Computed values

At the PBE+D3(BJ) level, BiIn3Se2Te4 (Cm) shows a crystal density of 6.970 g/cm3, an average nearest-neighbor distance ⟨dNN⟩ of 2.911 Å, an a of 7.278 Å, a unit cell dimension b of 4.201 Å, a c lattice constant of 19.20 Å and a β (conventional cell) of 97.34 deg. According to r²SCAN, Ge5Si9 (C2) (+0.8% biaxial strain in the (001) plane) has an electron band mass of 0.27 m₀. According to r²SCAN, rhombohedral ordered In1.5Al0.5O3 (R3, rhombohedral) (under biaxial strain of +1.5% in the (11-20) plane) has a cell volume per atom of 12 A^3/atom. According to PBE+D3(BJ)+SOC, Sn2CGe (P-4m2) has an electronic DOS in a window of about ±0.2 eV centered on the Fermi energy of 0.167 states/eV per atom and an average Fermi velocity of 3.631 10⁵ m/s. At the r²SCAN level, In4Te5O (Cm) shows a crystal density of 5.176 g/cm3, an average nearest-neighbor distance ⟨dNN⟩ of 2.546 Å, an a of 7.735 Å, a unit cell dimension b of 12.84 Å, a c lattice constant of 7.676 Å and a β (conventional cell) of 110.5 deg. At the GGA-PBEsol level, orthorhombic PtNiAl2 (Pmn21, orthorhombic) (under biaxial strain of -1% in the (100) plane) shows a cell volume per atom of 13 A^3/atom. According to GGA-PBE, 10H-ZnS (P63mc, hexagonal) ((10-10)-plane biaxial strain: +3%, cell clamped out of plane) has an average nearest-neighbor distance ⟨dNN⟩ of 2.390 Å, a shortest Zn nearest-neighbour distance of 2.389 Å and a maximum distance from Zn to its first-shell neighbors of 2.421 Å. At the GGA-PBE level, triclinic ordered Sb0.5P1.5Ga0.75Al0.25 (P1, triclinic) shows a formation energy per atom of -0.2 eV per atom.